V_O complex with 2 N replacing 2 neighboring O, near the a-SiO2/a-InGaZnO4 interface, a-SiO2 side of interface 1, d = 0.3 Å by HSE (remark: one site in one model; a nearby site is lower; a lower state of another sort isn't counted; involves a charge at which two N have bonded as N2 or its anion; the defect moves or rebonds away from this site; includes a wider rearrangement of the stack; an unsure charge correction; not checked against measurements) => ΔE_pass vs. gas-phase N2 and O2 molecules, negative if exothermic, EF at the mid-gap of a-InGaZnO4 5.54 eV